## cyclo[C(CH3)CH2CH2CH2CH2CH]* + * → cyclo[C(CH3)CH2CH2CH2CHCH]* + H* over Mo(110)
optB88-vdW//rev-vdW-DF2 results
remark: not checked against measurements
reaction energy (each species adsorbed separately): -0.52 eV

## Si-O hydrolysis in Si(NH2)(OH)2-OSiH3 (SiON cluster model, aqueous, H3PO4-assisted), 3 additional explicit water molecules, 1 M etchant, associative mechanism
ωB97M-V/SMD//B3LYP-D4 results
remark: this method missed its lab check
electronic energy of the third intermediate relative to the separated reactants (adduct): -64.7 kJ/mol
electronic energy of the fourth transition state relative to the separated reactants (Si-O breaks): -40.2 kJ/mol
electronic energy of the product complex relative to the separated reactants: -53.2 kJ/mol

## NEt3 adsorbed on bare β-Mo2N(001), coverage 0.69 per nm², intact
r2SCAN+rVV10 results
remark: this method missed its lab check; the surface is metastable, as it has a lower form
adsorption energy (negative if bound): -1.53 eV

## Co substituting for Ru at the Σ3 (112)[1-10] symmetric tilt grain boundary in CsCl-type RuAl, solute coverage 1.15 atoms/nm²
PBEsol results
remark: not checked against measurements
segregation energy from the same sort of site in bulk RuAl (negative if bound) (most stable site): 0.01 eV

## low-cristobalite SiO2 (101) facet terminated by single silanols at 4.9/nm², C atom (in a molecule with no bond to the surface; bonded to 2 O and C) of intact adsorbed tBuCOOH, areal coverage of 0.61 per square nanometer
r2SCAN ΔSCF on r2SCAN+rVV10 geometries results
remark: not checked against measurements
core-level C 1s binding-energy shift (relative to C bonded to 2 O and C in gaseous tBuCOOH): 0.14 eV
initial-state part of the C 1s shift (relative to C bonded to 2 O and C in gaseous tBuCOOH): 1.03 eV
final-state (screening) part of the C 1s shift (relative to C bonded to 2 O and C in gaseous tBuCOOH): -0.89 eV

## InGaZnO4 in P2/m, no. 10, vacancy-Sn pair (V_Zn–Sn_Ga), Ga and Zn ordered in rows, charge -1, atom: O with 1 Ga at 1.85 Å, 1 Zn at 1.95 Å and 1 Sn at 2.04 Å, 2.0 Å from the defect
r2SCAN results
Bader charge of O (ground state): -1.27 e
change in the Bader charge of O (from the perfect crystal): 0.03 e

## amorphous HfO2 with 6.7 OH per nm², butanoic acid adsorbed, 1.19 nm² cell
transition-state theory on rev-vdW-DF2//r2SCAN+rVV10 results
remark: not checked against measurements; one patch of a glass that a learned potential made
Arrhenius activation energy of molecular desorption (250 °C): 1.26 eV
log10 of the rate constant of molecular desorption in s⁻¹ (150 °C): 3.4
log10 of the rate constant of molecular desorption in s⁻¹ (250 °C): 6.3
log10 of the rate constant of molecular desorption in s⁻¹ (350 °C): 8.2
log10 of the rate constant of molecular desorption in s⁻¹ (450 °C): 9.6

## zinc-blende AlAs in F-43m, interstitial Zn
r2SCAN with HSE06 band edges results
remark: a lower state may be missing; such peaks were too low in GaN
emission peak if radiative (hole capture at charge 0): 1.08 eV